Calculated properties

| formula | symmetry | method | mean atomic volume [Å³ per atom] |
|---|---|---|---|
| Mg<sub>2</sub>NaKH<sub>3</sub>F<sub>3</sub> | R32, #155 | r2SCAN | 12.1 |
| MnBaSi | P4/nmm, #129 | r2SCAN+rVV10 | 25.5 |
| scandium chromate | R-3, #148 | r2SCAN | 17.1 |
| Ba<sub>2</sub>Si<sub>2</sub>HF | R3m, #160 | r2SCAN | 22.9 |
| KReN2 | P63/mmc | r2SCAN | 11.9 |
| MgBe2Si2 | I4/mmm | r2SCAN | 14.0 |
| Pb<sub>2</sub>MoZr<sub>6</sub> | P-62m, #189 | PBE | 22.9 |
| ZrCsSCl<sub>7</sub> | P1, #1 | r2SCAN+rVV10 | 29.7 |